Q: What does rev-vdW-DF2//r2SCAN+rVV10 give for the etch step (*Si)(*SiH)2Si(CH3) + HCl(g) → (*Si)(*SiH)SiCl(CH3) + *SiH2 (HCl breaking the Si-Si chain bond) on Si(110), with one H on each top Si atom (1.25 nm² cell) (remark: not checked against measurements)?
A: The pre-reaction adsorption energy (negative = favorable) is -0.18 eV, the E(product) − E(separated reactants) is 1.18 eV and the reaction energy ΔE at the best site identified (product minus isolated reactants) is 0.81 eV.

Task: estimate the RPBE//r2SCAN+rVV10 result for the reaction CH3(g) + H* → CH4(g) (abstraction by a radical) at a surface Ge atom on H-covered Ge(110) (1.36 nm² cell) (remark: not checked against measurements).
Answer: adsorption energy prior to reaction, negative for binding 0.04 eV, energy of the separated products relative to the separated reactants -1.72 eV, reaction energy excluding product desorption (separated reactants to adsorbed products) -1.69 eV and energy required to desorb the gaseous product -0.03 eV

Task: estimate the HSE06-D3(BJ)//r2SCAN+rVV10 result for the reaction AsH2C(CH3)3(g) + Cl* → AsHC(CH3)3* + HCl(g) (exchange with a surface group; the molecule's H atom bonds to the surface group's Cl atom, and the rest of the molecule stays on the surface) at a surface Ga atom on mixed-dimer GaP(001)-(2×4) surface, otherwise clean (H* on a neighboring P, 2.36 nm² periodic cell) (remark: not checked against measurements).
Answer: adsorption energy prior to reaction (negative values indicate binding) -1.27 eV, reaction energy with reactants and products at infinite separation 0.13 eV, energy change on going from infinitely separated reactants to surface-bound products, before any desorb -0.34 eV and ΔE_des (gaseous product) 0.47 eV

Task: estimate the r2SCAN+rVV10 result for the reaction O-SiH2Cl* + H2O → O-SiH2(OH)* + HCl (co-reactant's ligand exchange; following O-H* + SiH2Cl2 → O-SiH2Cl* + HCl; the grafted Si is bonded to one O of the surface) on OH-covered a-InGaZnO4 with 6.9 OH nm⁻² (1.16 nm² surface cell) (remark: not checked against measurements; one patch of a glass that a learned potential made).
Answer: adsorption energy prior to reaction, negative for binding -0.76 eV and E(separated products, best site found) − E(separated reactants) -0.16 eV

Q: What does RPBE//r2SCAN+rVV10 give for the etch step (*O)ZrF3 + HF(g) → *OH + ZrF4(g) (HF breaking the last Zr-O back bond; once the site has reacted with 2 HF; Zr in place of the reacting Si atom; the site also has a dative bond to *OH) on α-cristobalite SiO2(101) surface with 4.9 single silanols/nm² (1.63 nm² surface cell) (remark: not checked against measurements)?
A: The pre-reaction adsorption energy (negative = favorable) is -0.31 eV, the ΔE_rxn with reactants and products at infinite separation is -0.19 eV, the E(separated products) − E(separated reactants) at the best site found is -0.23 eV, the final-state energy relative to the separated reactants (products still adsorbed) is -0.43 eV and the E_des of the gaseous product is 0.24 eV.

Q: What does rev-vdW-DF2//r2SCAN+rVV10 give for the ligand transfer F* + CCl4 → Cl* + CFCl3, which hands Cl to the added Al atom (originally bonded to 5 F) on α-AlF3(01-12) carrying one AlF3 adspecies (1.92 nm² surface cell) (remark: not checked against measurements)?
A: The pre-reaction adsorption energy, negative for a bound state is -0.54 eV, the ΔE (separated reactants → separated products) is 0.15 eV and the E(adsorbed products) − E(separated reactants) is 0.71 eV.

Task: estimate the r2SCAN+rVV10 result for the reaction BH3 → BH2* + H* (dissociative adsorption) on bare cubic TaN(100), distorted (1.54 nm² surface cell) (remark: not checked against measurements; its electronic state is in doubt; the ideal slab's distortion is peculiar to this cell).
Answer: adsorption energy prior to reaction, negative for binding -2.86 eV and ΔE_rxn from the separated reactants to the product, at the most favourable site found -2.22 eV

Task: estimate the HSE06-D3(BJ)//r2SCAN+rVV10 result for the ligand transfer F* + GaCl3 → Cl* + GaFCl2, which hands Cl to a top Al atom (originally bonded to 2 O and 2 F) on fluorinated α-Al2O3(0001), with 10.2 F per nm² (1.37 nm² cell) (remark: not checked against measurements; the starting site has a lower form).
Answer: pre-reaction adsorption energy, negative for a bound state -1.16 eV, ΔE (separated reactants → separated products) 0.51 eV, E(adsorbed products) − E(separated reactants) -0.86 eV and E_des(product) 1.37 eV

Task: estimate the HSE06-D3(BJ)//r2SCAN+rVV10 result for the ligand transfer F* + TiCl4 → Cl* + TiFCl3, which hands Cl to a top La atom (originally bonded to 9 F; already with 1 Cl in place of as many F) on (0001) surface of LaF3 (1.33 nm² surface cell) (remark: not checked against measurements; other bonds change too).
Answer: pre-reaction adsorption energy, negative for a bound state -1.42 eV, ΔE (separated reactants → separated products) -0.43 eV, E(adsorbed products) − E(separated reactants) -1.80 eV and E_des(product) 1.38 eV

Task: estimate the RPBE//r2SCAN+rVV10 result for the reaction In(CH3)3(g) + H* → In(CH3)2* + CH4(g) (exchange with a surface group; the molecule's C atom bonds to the surface group's H atom, and the rest of the molecule stays on the surface) at a surface N atom on H-terminated InN(000-1) (H coverage of 3/4 monolayer, surface supercell of 1.30 nm²) (remark: not checked against measurements).
Answer: adsorption energy prior to reaction, negative for binding -0.50 eV, energy of the separated products relative to the separated reactants -0.43 eV and reaction energy excluding product desorption (separated reactants to adsorbed products) -0.06 eV

Q: What does HSE06-D3(BJ)//r2SCAN+rVV10 with a CCSD(T) cluster correction give for the etch step (*Ge)2(*SiH)Ge• + CH3Cl(g) → (*Ge)2(*SiH)GeCl + CH3(g) (the dangling bond taking Cl from CH3Cl) on H-covered Si0.5Ge0.5(100) surface (2×1, 1 H on each dimer atom) (1.22 nm² surface cell) (remark: not checked against measurements; one random arrangement of the alloy)?
A: The pre-reaction adsorption energy (negative = favorable) is -0.27 eV, the ΔE_rxn with reactants and products at infinite separation is -0.08 eV, the final-state energy relative to the separated reactants (products still adsorbed) is -0.13 eV and the E_des of the gaseous product is 0.05 eV.

Task: estimate the r2SCAN+rVV10 result for the etch step (*N)SiCl3 + HF(g) → *NH + SiCl3F(g) (HF breaking the last Si-N back bond; once the site has reacted with 2 HCl) on β-Si3N4(0001) slab covered with 6.0 Cl/nm² and 6.0 NH/nm² (1.50 nm² surface cell) (remark: not checked against measurements; includes the strain of a crowded layer).
Answer: pre-reaction adsorption energy (negative = favorable) -0.32 eV, ΔE_rxn with reactants and products at infinite separation -1.61 eV, final-state energy relative to the separated reactants (products still adsorbed) -2.10 eV and E_des of the gaseous product 0.49 eV